Calculations on an isolated slab with 2 metal-atom layers built from bulk non-polar Pbcn Hf0.5Zr0.5O2 in the (111) orientation (indexed on a 4.9 × 5.7 × 5.2 Å cell, Hf and Zr in alternate planes, bare) with r2SCAN+rVV10 (remark: not checked against measurements; it may have no barrier to the lower form; only metastable) yield a mean bond distance from O to its 2 nearest-neighbor cations at the surface where the vacuum level is lower of 1.98 Å, a mean net Bader charge of O with 2 nearest-neighbor cations at the face with the lower E_vac of -1.27 e, a mean bond distance from O to its 3 nearest-neighbor cations at the surface where the vacuum level is lower of 2.14 Å and a mean net Bader charge of O with 3 nearest-neighbor cations at the face with the lower E_vac of -1.33 e.